Calculated properties

r²SCAN gives Mg on Ti's site next to interstitial H in rutile TiO2 (space group P42/mnm) (charge -1) an average partial charge from Bader analysis of 2 oxygen atoms 2.8 Å away from the defect center of -1.17 e, an average partial charge from Bader analysis of 2 titanium atoms 2.9 Å away from the defect center of 2.31 e, a Bader charge of one O atom 3.0 Å from the defect center of -1.20 e, a Bader charge of one O atom 3.1 Å from the defect center of -1.18 e, a Bader charge of one O atom 3.5 Å from the defect center of -1.18 e and a Bader charge of one Ti atom 3.8 Å from the defect center of 2.33 e.

PBEsol with a finer k-mesh on r2SCAN+rVV10 geometries predicts that a shorted capacitor of wurtzite Al0.67Sc0.33N (0001) between Mo(110) electrodes (8 cation planes thick, ordered alloy with zigzag chains of the rarer cation, bcc Mo strained to fit the film, abrupt single-domain model, polarized from bottom to top, with one N vacancy in the layer of cation plane 4 from the bottom, one per 83 Å², neutral cell) (remark: not checked against measurements) has an uncorrected E_vac relative to N2 at 0 K of 4.30 eV.

LDA on r2SCAN+rVV10 geometries gives a shorted capacitor of polar (Pca21) HfO2 (001) between W(110) electrodes (8 cation planes thick, bcc W strained to fit the film, abrupt single-domain model, polarization counted from cubic fluorite, with 1/2 O removed for each outermost cation at its top interface, polarized away from the top interface) (remark: not checked against measurements) an n-type Schottky barrier shift at the top interface with respect to the stoichiometric case of -0.03 eV.

PBEsol on r2SCAN geometries predicts that Y on Al's site in Al (space group Fm-3m) (remark: not checked against measurements) has an Y defect formation energy (reference: elemental bulk Y) of -0.45 eV.

r²SCAN predicts that an O atom (bonded to 3 Ga; 2.71 Å from the defect) at an O vacancy with one H 2.4 Å away (charge -1; as H on metal; the missing O was bonded to 2 Ga and 1 Zn; the metals nearest to the vacant site are Ga at 1.5 Å, Zn at 1.7 Å, Ga at 2.1 Å, Ga at 2.6 Å and Ga at 2.9 Å) in gallium zinc oxide (amorphous, 5 Ga per 1 Zn) (remark: not checked against measurements; a learned potential made the glass; metals trap two of the electrons; without the cell's charged background, about 0.2 eV higher per unit of positive charge; with the core hole its sign may differ) has an O 1s BE shift (initial state only) vs. mean O BE of the defect-free film of 0.72 eV and an O 1s BE shift (initial state only, same atom, defective minus pristine) of 0.41 eV.

r2SCAN+rVV10 gives the reaction Te-O + HF → Te-F + H-O of one molecule with one Te-O bond in TeO2 in non-crystalline form (state: before adding the molecule, site: one bond picked for low E_TS, r = 2.13 Å, attacked Te coordination: 4 O, leaving O coordination: 2 Te at 112° to the bond) (remark: a learned potential made the glass) a net atomic charge on the attacked Te (Bader) of 2.31 e and a Bader charge on the leaving O atom of -1.16 e.

GGA-PBEsol gives Cu3Sn (space group Pmmn) (D0a, b < c < a, (010)[100] shear, other stress components relaxed) a τ_true at shear strain γ = 19.2% of 5.59 GPa and a τ_true at shear strain γ = 21% of 5.33 GPa.

rev-vdW-DF2//r2SCAN+rVV10 gives diamond(100)-(2×1), with one H on each dimer atom, after replacing 1.0 H per nm² by Cl (1.01 nm² cell) (remark: r2SCAN+rVV10 missed its lab check on level shifts) a change in the vacuum level from the unmodified surface, with potentials aligned deep in the slab of 0.39 eV.

PW6B95-D3(BJ)//ωB97X-D3(BJ) predicts that the gas-phase reaction Mo(MeCp)(CO)(NO) + SiF(OH)(OSiH3)2 → MoH(OSiF(OSiH3)2)(MeCp)(CO)(NO) (second reactant: a molecular model of a silanol beside a fluoride; surface modeled: silica) (remark: not checked against measurements; the path may end in a higher isomer of the product) has a ΔH_rxn at 298 K of -129.9 kJ/mol.

GGA-PBEsol predicts that diffusion of the pair of substitutional S and a vacancy on Al sites along the Σ3 (112)[1-10] symmetric tilt grain boundary in CsCl-type RuAl (remark: not checked against measurements; the defect's lowest form includes an antisite, and might come apart; not relaxed in its magnetic state; a lower path may exist) has a lowest-direction migration energy relative to bulk of -0.58 eV and a migration barrier in the easiest direction minus the bulk's, plus the segregation energy of -1.11 eV.

r2SCAN with a full core hole predicts that an O atom (neighbours In at 2.18 Å (which has 5 O), In at 2.22 Å (5 O), In at 2.26 Å (6 O), In at 2.27 Å (5 O)) in amorphous InGaZnO4 cooled from the melt at 270 K/ps (sample 8, generated by quenching, no defect introduced, smeared by 1 eV, energy axis anchored to the peak position measured for ZnO) (remark: such values missed their lab check; a learned potential made the glass) has a photon energy at which the O K-edge absorption cross section first reaches 0.25 Mb of 531.36 eV, an E_centroid (O K-edge XAS, 528–548 eV) of 538.07 eV, an energy position of peak 1 of 2 in the O K-edge X-ray absorption near-edge structure of 533.2 eV and an O K-edge NEXAFS peak energy (2nd peak out of 2) of 537.3 eV.

HSE06 + one-dimensional multiphonon theory gives Si on Hf's site in HfSiO4 (space group I41/amd) (net spin 0 μB at charge 0 and 1 μB at charge -1) (remark: from an extrapolated curve; such values missed their lab check badly, and real capture can be far faster) a direct multiphonon electron capture cross-section at room temperature, charge state 0 of 4.2e-15 cm², a direct multiphonon electron capture cross-section at 150 K, charge state 0 of 6.2e-15 cm², a direct multiphonon electron capture cross-section at 450 K, charge state 0 of 3.2e-15 cm², an electron trapping coefficient at room temperature via direct multiphonon emission, trap charge state 0 prior to capture of 2e-08 cm³/s and an E_σ for electron capture near 300 K, initial charge state q = 0 of -0.02 eV.

HISS gives N3≡Si• + SH near the polar-face Si3N4/GaN interface (interface 2 between GaN (N face, (000-1)) and amorphous Si3N4, 1.0 Å into the Si3N4) (remark: one site in one model; the site was built around H, so may be tight; a lower structure may be missing; the passivant also bonds to other atoms; the passivant doesn't stay bonded at the defect; the defect moves or rebonds away from this site; not checked against measurements) a passivation reaction energy (negative if exothermic) exchanging atoms with orthorhombic S8 and H2 molecules (Fermi level at mid-gap of GaN) of -1.58 eV and a reaction energy of passivation by H2S with 1/2 H2 released (negative if exothermic), E_F at mid-gap of GaN of -1.08 eV.

r2SCAN+rVV10 gives the reaction N-H* + InMe3 → N-InMe2* + CH4 (first ligand exchange) on GaN(10-10) with every surface Ga capped by one NH2 and every surface N by one H (cell area 0.99 nm²) a TS bond length of the new H-C bond of 1.55 Å, a TS bond length of the new In-N bond of 2.28 Å, a saddle-point distance R(N···H) of the bond broken in the reaction of 1.21 Å, a saddle-point distance R(In···C) of the bond broken in the reaction of 2.65 Å and a lower bound on the imaginary barrier frequency ω‡ of 1047 cm⁻¹.

RPBE//rev-vdW-DF2 gives the dissociation of adsorbed CH3OH to adsorbed CH3 and OH on the Ir(111) surface with CH2CHCH2 preadsorbed at a coverage of 2.9 nm⁻² (supercell area of 1.03 nm²) (remark: the program warned about an electronic state; a lower path, on which other bonds change too, may exist; the reactant is unbound in this method, so this means little) an E_a from the adsorbed reactant of 2.48 eV.

PBEsol (partly with r2SCAN force constants) + T-matrix and Boltzmann transport predicts that hydrogen incorporated on the nitrogen sublattice (H(N)) in beta-Si3N4 (H_N on the 2c site (3-fold axis), q = -2, relaxed to H_i beside V_N, phonon–carrier scattering neglected, 1e20 cm^-3) (remark: the same calculation in r2SCAN missed its lab check on dopants that give free carriers; the defect's scattering is probably a little low; this method makes the pure crystal's conductivity far too high; rough, as an atom is too loosely held to be harmonic) has a phonon thermal conductivity normal to the c-axis at room temperature of 59.9 W m-1 K-1 and a κ_ph(300 K) along c of 114 W m-1 K-1.